DFT results

According to PET-OMat-S+D3(BJ) (machine-learned potential), BaCaHP (space group #186) has a single-crystal elastic constant C44 of 23.63 GPa, a VRH Poisson's ratio of 0.296, a polycrystalline P-wave velocity of 4.094 km s⁻¹, a polycrystalline transverse sound velocity of 2.205 km s⁻¹ and a Debye temperature from elastic constants of 247.3 K.
According to HSE, InPTi<sub>2</sub> (space group #194) has a lowest optical phonon frequency at Γ (imaginary shown as negative) of 65.00 cm^-1.